Computed values

According to PET-OMat-S+D3(BJ) (machine-learned potential), C2H9N4Te4P (space group Cc) has a lowest optical phonon at the zone centre (negative if imaginary) of 15.92 cm⁻¹.
At the BEEF-vdW level, LaKI4 (space group P4/mmm) shows a lowest optical phonon at the zone centre (negative if imaginary) of 20.05 cm⁻¹.
At the PBEsol level, SnSi2O6 (space group C2) shows a lowest optical phonon at the zone centre (negative if imaginary) of 110.1 cm⁻¹, a mean electronic relative permittivity of 2.828 and a long-wavelength refractive index (mean over directions) of 1.681.
At the PBEsol level, Zn4NiAuGa2 (space group P4/mmm) shows a lowest optical phonon at the zone centre (negative if imaginary) of -62.27 cm⁻¹.
According to rVV10, C10H10Cl4N2Pt (space group C2/m) has a lowest optical phonon at the zone centre (negative if imaginary) of 40.87 cm⁻¹.
According to PBEsol+D3(BJ), CdLi2SiTe4 (space group I-42m) has a lowest optical phonon at the zone centre (negative if imaginary) of 35.64 cm⁻¹.
At the r2SCAN level, Co2Mg2Si (space group P4/mbm) shows a lowest optical phonon at the zone centre (negative if imaginary) of 135.1 cm⁻¹.
At the PBEsol level, FeCo2Ni (space group P4/mmm) shows a lowest optical phonon at the zone centre (negative if imaginary) of 196.0 cm⁻¹.
At the MACE-MPA-0+D3(BJ) (machine-learned potential) level, CO2-III (space group Cmce) shows a lowest optical phonon at the zone centre (negative if imaginary) of 40.07 cm⁻¹.
According to PET-OMat-S (machine-learned potential), MoLa2O6 (space group Ccce) has a lowest optical phonon at the zone centre (negative if imaginary) of 69.57 cm⁻¹.
At the r2SCAN level, Ga2BN3 (space group Imm2) (at 2.5 GPa) shows a lowest optical phonon at the zone centre (negative if imaginary) of 188.2 cm⁻¹.
According to PBEsol, Al4PtCo3 (space group Pmmm) has a lowest optical phonon at the zone centre (negative if imaginary) of 119.2 cm⁻¹.
According to SevenNet-l3i5 (machine-learned potential), Zn3Ni4Fe (space group P4/mmm) has a lowest optical phonon at the zone centre (negative if imaginary) of 69.52 cm⁻¹.
At the MACE-MPA-0 (machine-learned potential) level, In2Sr3O6 (space group I4/mmm) shows a lowest optical phonon at the zone centre (negative if imaginary) of -76.66 cm⁻¹.
According to PBEsol, TaTiSi (space group P4/nmm) has a lowest optical phonon at the zone centre (negative if imaginary) of 135.0 cm⁻¹.
According to SevenNet-l3i5 (machine-learned potential), FeWV6 (space group P4/mmm) has a lowest optical phonon at the zone centre (negative if imaginary) of 115.3 cm⁻¹.